Within r2SCAN + a Boltzmann size-effect model, B19 AuCd in Pmma, No. 51 (J ⟂ [001] within the (110) surface plane, single crystal, Fuchs-Sondheimer-type diffuse surfaces with p = 0) (remark: not checked against measurements; its bulk resistivity comes from a calculation that missed its lab check) is found to have a line resistivity at 295 K (5 nm CD, aspect ratio 1) of 23.1 μΩ-cm, a line resistivity at 295 K (10 nm CD, aspect ratio 1) of 15.2 μΩ-cm and a line resistivity at 295 K (20 nm CD, aspect ratio 1) of 11.1 μΩ-cm.

Within PBEsol on r2SCAN geometries, Mo vacancy hopping in molybdenum monocarbide in P-6m2, No. 187 (self-diffusion) (remark: not checked against measurements; activation energies built on it missed their lab check) is found to have a migration energy for three-dimensional diffusion of 3.25 eV.

Ca₂Cu₂Ga in Immm, No. 71 (relaxed using the r2SCAN functional, a the shortest axis and c the longest) was studied in r2SCAN + Boltzmann transport with a constant mean free path (remark: this method missed its lab check; the mean Hall coefficient's sign depends on the scattering that is assumed; so anisotropic that a polycrystal's value can lie far from the mean), where its initial slope dρ_H/dB of the ordinary Hall resistivity for B ∥ a at 295 K (negative if electron-like) equals -2.97 ×10⁻¹⁰ m³/C, its low-field ordinary Hall constant at 295 K for a field applied along the b direction (positive if hole-like) equals 2.88 ×10⁻¹⁰ m³/C, its low-field ordinary Hall coefficient RH at 295 K for B ∥ c equals 3.43 ×10⁻¹⁰ m³/C and its orientationally averaged weak-field ordinary Hall coefficient at 295 K equals 1.11 ×10⁻¹⁰ m³/C.

atomic hydrogen adsorbed on molybdenum (110) with C₆H₆ preadsorbed at 2.3 per nm² (surface cell area 1.75 nm²) was studied in rev-vdW-DF2, where its shortest interfacial H–Mo bond, adsorbate H to surface Mo equals 1.93 Å.

Within ωB97M-V/C-PCM//B3LYP-D4, the cleavage of the Si–Si bond in the Si cluster model SiH₂(OH)-SiH(SiH₃)₂ by aqueous F⁻ (associative pathway, 3 additional explicit waters, etchant concentration 1 mol/L) (remark: this method missed its lab check; in ωB97M-V/SMD it lies below a neighboring minimum, so is no barrier from that side) is found to have a free energy of the second transition state (Si–Si bond breaking) with respect to the isolated reactants at 25 °C of 19.5 kJ/mol.

Within LAK on r2SCAN geometries, a Zn atom (bonded to 4 O; 2.82 Å from the defect) at interstitial H (charge -1; as a hydroxyl; nearest metals Zn at 2.5 Å, Zn at 2.7 Å, Zn at 2.8 Å, Ga at 2.9 Å and Ga at 3.0 Å) in gallium zinc oxide (amorphous, 1 Ga per 2 Zn) (remark: such values missed their lab check; a learned potential made the glass; it may ionize in a larger cell; metals trap two of the electrons, and in HSE06 such forms are almost never as stable as charge +1) is found to have a C_Q(⁶⁷Zn) of -26.0 MHz.

Within PBEsol ΔSCF on r2SCAN+rVV10 geometries, a C atom (in C9H24HfN3; bonded to 3 H, N and Hf) of the adsorbed product of the step Hf(NEtMe)4 → Hf(NEtMe)3* + NEtMe* on adsorbate-free β-Si₃N₄(0001) (0.67 nm⁻² coverage) (remark: not checked against measurements; the surface is metastable, as it has a lower form; the product may have lower forms) is found to have a C 1s binding energy shift vs. C bound to 3 H and N in gaseous TEMAH of 1.85 eV.

Within r²SCAN, LuNi in Pnma (r2SCAN structure, axes b < c < a) is found to have an a-axis ρ₀λ figure of merit in the constant-mean-free-path approximation of 12.7 ×10⁻¹⁶ Ω m², a product of bulk resistivity and electron mean free path for current along b, with constant mean free path of 10.2 ×10⁻¹⁶ Ω m², a product of bulk resistivity and electron mean free path for current along c, with constant mean free path of 24.3 ×10⁻¹⁶ Ω m² and a ρλ (constant λ, from direction-averaged σ) of 13.8 ×10⁻¹⁶ Ω m².

Ru(C2H5)Cp(CO)2 adsorbed on Ru(0001) precovered with 5.0 O per nm² (surface cell area 1.59 nm²) was studied in rev-vdW-DF2, where its shortest Ru_ads–Ru_surf distance equals 2.74 Å, its shortest interfacial C–Ru bond, adsorbate C to surface Ru equals 1.95 Å, its shortest interfacial O–Ru bond, adsorbate O to surface Ru equals 2.20 Å, its largest Ru-C bond length inside the adsorbate equals 2.32 Å, its maximum C–C bond distance in the adsorbate equals 1.51 Å and its largest C-O bond length inside the adsorbate equals 1.24 Å.

Within r²SCAN, antipolar orthorhombic (Pbca) ZrO₂ doped with 18.8 cat.% Nd, charge-compensated by oxygen vacancies on 4.69% of the O sites (unstressed, disorder represented by a single Zr₂₆Nd₆O₆₁ quasirandom cell) (remark: not checked against measurements) is found to have a shortest edge length of the pseudo-cubic unit cell of 5.173 Å, a median of the three pseudocubic lattice parameters of 5.199 Å and a long-axis lattice parameter of the pseudocubic cell of 5.291 Å.

an interstitial O2 molecule in amorphous In-Ga-Zn oxide (In:Ga:Zn = 1:4:1) (at a site beside a void where it rests at charge 0 as a triplet O2 molecule, with O bonded to no metal, and O bonded to no metal) was studied in r²SCAN (remark: a learned potential made the glass; not checked against measurements, and a related check on crystals missed; one site in one model), where its effective U of the defect equals 0.41 eV.

Within RPBE//rev-vdW-DF2, SiH2F adsorbed on Si-terminated tetragonal MoSi2(112) (remark: the same calculation in rev-vdW-DF2 missed its lab check) is found to have a formation energy taking HF(g), SiH₄(g) and H₂(g) as reference states of -1.48 eV.

the gas-phase oxidative addition CuCp + H2 → CuH2Cp was studied in PW6B95-D3(BJ)//ωB97X-D3(BJ) (remark: the same calculation in ωB97M-V missed its lab check on transition metals' reaction enthalpies; a species has a lower, rearranged form; a species is a high-lying triplet, not what would really form), where its H(products) − H(reactants) at 298 K equals 211.3 kJ/mol.

the aqueous-phase hydrolysis of the Ge-Si linkage by water in the Ge(SiH₃)₃-SiH₃ cluster representing SiGe (+3 explicit H2O, pure H2O, direct, no adduct) was studied in PBE0-D3(BJ)/SMD//B3LYP-D4 (remark: this method missed its lab check), where its relative Gibbs energy of the pre-reactive complex (25 °C, separated reactants as zero) equals 24.6 kJ/mol, its Gibbs free energy of the transition state (Ge–O formation, Ge–Si cleavage and H transfer) relative to the separated reactants at 25 °C equals 214.1 kJ/mol and its G_rel of the product complex (25 °C, reference: infinitely separated reactants) equals 54.4 kJ/mol.

Within r²SCAN, a C dangling bond (backed by three C, a C on a Si site of the top layer) with P in place of the C near the interface of SiO2 on the polar faces of 4H-SiC (model 4) (1.1 Å inside 4H-SiC from interface 1, SiO₂/4H-SiC on the (0001) Si face) (remark: one site in one model; the same calculation in HSE06 missed its lab check) is found to have a thermodynamic transition level ε(+1/0) relative to the 4H-SiC valence band maximum of 0.34 eV.

Within ωB97M-V//ωB97X-D3(BJ), the gas-phase ion-pair formation e⁻ + ZnCl2(NHMe2) → ZnCl2⁻ + HNMe2⁺ + e⁻ (remark: not checked against measurements) is found to have an Eth (thermochemical, 0 K) of 8.14 eV.